Computed values

Compound & Functional & Computed VBM–CBM gap [eV] \\
\hline
tetragonal Rb$_2$KScF$_6$ & DFT-HSE06 & 8.82 \\